Computed values

Crystal, Symmetry, Method, Remark, Mixing energy relative to RbTl2NbSe4 and RbTl2TaSe4 in the I-42m structure [meV/atom]
Rb2Tl4TaNbSe8, #111, SCAN, doubtful: it includes the strain energy of another functional's geometry, 0.034